a mean-field microkinetic model on r2SCAN+rVV10//rev-vdW-DF2 (worse than guessing on published processes) predicts that thermal ALD of MoSi2 on Si-terminated hexagonal MoSi2(10-11) from Mo(N(CH3)2)4, then SiCl4, then H2 (doses: 10 Pa for 2 s then 100 Pa for 10 s then 100 Pa for 10 s, with 5 s purges) (remark: this model missed its lab check; growth from the precursor alone may be false; the model has no sink for the precursor's carbon, so any that stays limits growth; saturation is unsure, as dense layers rebuild the surface; unlimited, CVD-like growth from an endless supply of gas, off the film's composition) has a net Mo growth per cycle (300 °C) of 79000 atoms/nm² and a net Si growth per cycle (300 °C) of 0.043 atoms/nm².